First-principles data

SevenNet-0+D3(BJ) (machine-learned potential) run on Gd₃CuO₆ (P1̄), (110) facet, 11.8 Å film (remark: doubtful: the cells may differ in a second way, such as a distortion that only some of them made, so their differences needn't come from the stated change) finished: surface energy per unit area = 1.08 J/m2
HSE run on YbHgSn (P6₃mc), (112̄0) facet, 4.8 Å film (remark: doubtful: it includes the strain energy of another functional's geometry) finished: surface energy per unit area = 0.83 J/m2